Computed values

compound & symmetry & theory & result \\
\hline
LiB$_6$C & Amm2 & DFT (PBE) & calculated E$_g$^dir 1.40 eV \\
HgB$_2$S$_4$ & P$\bar{1}$ & HSE06 hybrid DFT & calculated E$_g$^dir 3.70 eV \\
Cs2Mn3Te4 & C222 & r2SCAN+rVV10 & maximum atomic magnetic moment μ$_{max}$ 4.32 μB; saturation magnetization 0.19 T; ferromagnetic stabilization energy relative to the lowest competing magnetic order -226 meV per magnetic atom \\
BeGa$_2$Te$_4$ & I$\bar{4}$ & r2SCAN+rVV10 & net spin moment 0.0 μB per atom \\